When Sr2ZrSnO6 in C2/m is calculated with r2SCAN+rVV10 (remark: doubtful), the directional harmonic mean hole mass ⟨1/mh*⟩⁻¹ is 2.071 m_0.
We ran r²SCAN on vacancy-ordered double perovskite cesium tin(IV) chloride in Fm-3m and found that its bulk modulus is 12 GPa.
When FeCo2NiB2 in Cm (+3.6% shear strain between [010] and [100]) is calculated with r²SCAN, the net magnetic moment μ is 0.89 Bohr magnetons per atom.
When SiO2 in P3121 (at 5 GPa) is calculated with PBE, the unit cell dimension a is 4.815 Å, the lattice constant c is 5.363 Å, the volumetric mass density is 2.779 g/cc and the mean nearest-neighbor separation is 1.630 Å. In experiments on SiO2 (α-quartz, P3121) at ambient pressure, a = 4.913, c = 5.405 Å. In experiments on SiO2 (β-quartz (low-temperature form, trigonal), P3121) at ambient pressure, the density is 2.65 g/cm³ (293 K).
When an atomically thin sheet of HfTi2Se6 is calculated with HSEsol (remark: doubtful: the step to a band edge, which was taken from another method's bands, may not hold here), the electron affinity is 5.17 eV.
When HfNb2TiC4 in R3m is calculated with r²SCAN, the D(E) averaged from about 0.2 eV below to about 0.2 eV above EF is 0.282 states/eV per atom.
We ran SCAN on PbGa in R-3m and found that its V/N is 25.7 A^3/atom.
When Pb2SnTiO6 in Pmm2 (sheared by +6.75% between the [100] and [010] axes) is calculated with HSEsol, the calculated Eg is 2.96 eV.
When Hf2SnGeO8 in Immm (uniaxial strain ε = -1.2% along [100]) is calculated with PBEsol, the V/N is 11.5 A^3/atom.
We ran r2SCAN0 on PZT 50/50 (Pb2ZrTiO6) in I4mm and found that its calculated Eg is 4.42 eV.
We ran PET-MAD-S 1.6 (machine-learned potential) on Ga5Al3N8 in P3m1 (+1% uniaxial deformation along [1-100], cell otherwise fixed) and found that its E_strain is 1.287 meV/atom and its uniaxial normal stress (compression negative) is 3.642 GPa.
We ran BLYP on MnFeNi6 in P4/mmm and found that its net magnetic moment μ is 1.25 Bohr magnetons per atom.
We ran PET-OMAD-S (machine-learned potential) on Si7Ge3Sn4 in R3m and found that its VRH shear modulus G is 25.55 GPa, its VRH-averaged elastic modulus E is 67.55 GPa, its C11 is 99.68 GPa, its C12 is 40.40 GPa, its C13 is 43.29 GPa and its C33 is 117.7 GPa.
When Ga3N2As in P3m1 is calculated with PBE+SOC, the D(E) averaged from about 0.4 eV below to about 0.4 eV above EF is 0.112 states/eV per atom.
We ran PW91 on SnWO5 in Pm (under 12 GPa) and found that its calculated smallest direct gap is 0.833 eV.
We ran GW (G0W0@PBEsol) on ScGe2SbSe5 in P3m1 and found that its calculated smallest direct gap is 0.918 eV.
When AgO4I in I-42m (+0.5% (001) biaxial strain) is calculated with vdW-DF-C09, the calculated Eg is 0.00 eV. When unstrained AgO4I (I41/a) is measured, the band gap is 1.69 eV (direct).
We ran SevenNet-0+D3(BJ) (machine-learned potential) on AlPb2NbO6 in Pmm2 and found that its bulk modulus is 136 GPa.
We ran PBE on CoFePt3Ni3 in P-4m2 and found that its net magnetic moment μ is 1.03 Bohr magnetons per atom.
When K2CaH2Br2 in P4/mmm is calculated with PBE+D3 (remark: doubtful: it includes the strain energy of another functional's geometry), the enthalpy of formation is -1.28 eV/atom.
When CdZn4Te5 in I-4m2 (uniaxial strain ε = +1% along [001]) is calculated with LDA, the V/N is 28.3 A^3/atom.
We ran PET-OMAD-S (machine-learned potential) on Ge3Si7 in R3m and found that its frequency of the lowest Γ-point optical mode (negative values denote imaginary frequencies) is 52.75 cm⁻¹.
We ran LDA on HfSSe in P-3m1 (at 2 GPa) and found that its V/N is 21.0 A^3/atom.
When InGaAl2O6 in R3 (+2.4% (0001) biaxial strain) is calculated with PBE, the V/N is 10.4 A^3/atom.